DFT results

formula	symmetry	case	method	volume [Å³/atom]
W3MoIr2Cu2	Pm	+3% biaxial strain in the (010) plane	r2SCAN	15
ZrSi3C2Ge2	R3m	at 16 GPa	PET-OMat-S (machine-learned potential)	14